{"formula": "H-covered Si(111)", "case": "reaction Ge2H6(g) + H* → GeH3* + GeH4(g) (exchange with a surface group; the molecule's Ge atom gives one of its own H atoms to the leaving group, and takes the surface's) at a surface Si atom, 1.15 nm² cell", "xc": "r2SCAN+rVV10", "d(Ge-Si) of the new bond, product [Å]": 2.38, "d(Ge-H) of the new bond, product [Å]": 1.53}